DFT results

trigonal HfLi₂Br₆ in P3̄1m by vdW-DF => volume 29.3 Å³/atom